{"compound": "Sn₄As₃", "space_group": "R-3m, no. 166", "system": "neutral Sn vacancy (6-fold site), 28-atom cell, Sn-rich", "method": "r2SCAN", "defect formation enthalpy ΔH_f [eV]": 0.58}